Computed values

Task: estimate the DFT-PBEsol result for PdNi2Si2 in I4/mmm.
Answer: reflectance at 589 nm 60.02 %, n at 589 nm 2.816, optical extinction coefficient at a wavelength of 589 nm 3.689, n at 193 nm 1.681 and optical extinction coefficient at a wavelength of 193 nm 2.082

Q: What does SCAN give for tungsten diarsenide in C2/m, #12?
A: The reflectance at 589 nm is 46.64 %, the n at 589 nm is 4.381, the optical extinction coefficient at a wavelength of 589 nm is 1.971, the n at 193 nm is 2.080 and the optical extinction coefficient at a wavelength of 193 nm is 3.077.

Task: estimate the DFT-PBEsol result for Ni2SnSb in P-6m2, #187 (+0.75% biaxial strain parallel to (11-20)).
Answer: reflectance at 589 nm 54.58 %, n at 589 nm 2.591, optical extinction coefficient at a wavelength of 589 nm 3.150, n at 193 nm 1.160 and optical extinction coefficient at a wavelength of 193 nm 2.158

Task: estimate the DFT-r2SCAN result for Cr3FeAl4 in P4/mmm (remark: not the ground state).
Answer: reflectance at 589 nm 48.59 %, n at 589 nm 3.478, optical extinction coefficient at a wavelength of 589 nm 2.647, n at 193 nm 2.371 and optical extinction coefficient at a wavelength of 193 nm 2.028